Calculated properties

r²SCAN predicts that a Ce(Ti) center in tetragonal BaO3Ti (remark: the perfect host is probably unstable at 0 K) has a Bader charge on Ce for defect charge state q = 0 of 2.30 e.